Simulation summary

r2SCAN meta-GGA gives the nitrogen–scandium complex (N<sub>O</sub>–Sc<sub>Hf</sub>) in HfZrO<sub>4</sub> (hafnium zirconate) (Pc, monoclinic) (polar orthorhombic phase, Hf and Zr in alternate (001) planes, charge 0, on the O site with 2 Hf at 2.04 to 2.13 Å and 1 Zr at 2.17 Å) (remark: such values missed their lab check) an O 1s initial-state CLS (binding-energy scale, perfect-crystal reference) of one atom at a distance of 1.4 Å from the defect centre of 1.54 eV, an O 1s initial-state CLS (binding-energy scale, perfect-crystal reference) of one atom at a distance of 2.2 Å from the defect centre of -0.21 eV, an O 1s initial-state CLS (binding-energy scale, perfect-crystal reference) of one atom at a distance of 2.4 Å from the defect centre of -0.26 eV, an O 1s initial-state CLS (binding-energy scale, perfect-crystal reference) of one atom at a distance of 2.6 Å from the defect centre of -0.06 eV, an O 1s initial-state CLS (binding-energy scale, perfect-crystal reference) of one atom at a distance of 2.9 Å from the defect centre of -0.13 eV and an initial-state O 1s ΔBE referenced to the defect-free host (1 atom, distance to defect center 3.1 Å, algebraic minimum over 2 nonequivalent sites at that distance) of -0.16 eV.
r2SCAN meta-GGA gives the germanium–vacancy complex (Ge<sub>La</sub>–V<sub>O</sub>) in hexagonal lanthanum sesquioxide (P-3m1, trigonal) (charge -1, on the O site with 4 La at 2.37 to 2.45 Å) (remark: such values missed their lab check) an O 1s initial-state CLS (binding-energy scale, perfect-crystal reference) of one atom at a distance of 3.6 Å from the defect centre of 0.03 eV, an O 1s initial-state CLS (binding-energy scale, perfect-crystal reference) of one atom at a distance of 4.1 Å from the defect centre of -0.13 eV and an O 1s initial-state CLS (binding-energy scale, perfect-crystal reference) of one atom at a distance of 4.4 Å from the defect centre of -0.41 eV.